* tetragonal Ba2TbNbO6 [I4/m], at the r2SCAN+rVV10 geometry: r2SCAN electronic permittivity 4.47
* B4 ZnO: r2SCANh bulk modulus 154 GPa [measured: bulk modulus 139 GPa (wurtzite)]
* cubic spinel CdIn2O4: PBE+D3 lattice constant a 9.256 Å [measured: a = 9.115 Å (spinel)]
* monoclinic Ca4GdO(BO3)3 [Cm]: r2SCAN+rVV10 energy of formation -3.26 eV per atom